DFT results

1. Y2ScInN4 (Cmmm): rVV10 formation enthalpy -1.33 eV atom⁻¹
2. Nb5Fe (Cmmm), in the V5Fe lattice: DFT (PBEsol) lowest zone-center optical phonon frequency (negative if imaginary) 219.7 cm-1
3. ordered RhCd0.5Zn1.5 (Cmmm): DFT (PBEsol) volume per atom 14.2 A^3/atom
4. Hf2O (P-3m1): HSE06 hybrid DFT electronic DOS in a window of about ±0.2 eV centered on the Fermi energy 0.182 states/eV per atom, Fermi velocity averaged over the Fermi surface 8.106 10⁵ m/s